compound & symmetry & system & functional & result \\
\hline
ZnTiF$_6$ & #225 & at 12 GPa & HSE & lattice constant a 7.537 Å; density ρ 3.525 g cm⁻³; average nearest-neighbor distance ⟨d$_{NN}$⟩ 1.842 Å; shortest center-to-vertex distance in the Zn coordination polyhedron 1.941 Å; longest Zn bond length in the first coordination shell 1.941 Å; change in cell volume -9.633 % \\
Ca$_2$RuIrO$_6$ & #12 & - & PET-OMat-S (machine-learned potential) & cell volume per atom 11.5 A^3/atom \\